Computed values

formula, space group, system, method, result
ordered In₀.₅Ga₀.₅S, "R3m, No. 160", "two-dimensional structure, 2 layers", LDA, cleavage energy E_cl 0.19 J/m2
ordered RuNiSi₀.₅Ge₀.₅(11-20) surface, "P3m1, No. 156", 6.2 Å film, GGA-PBE, work function φ 4.82 eV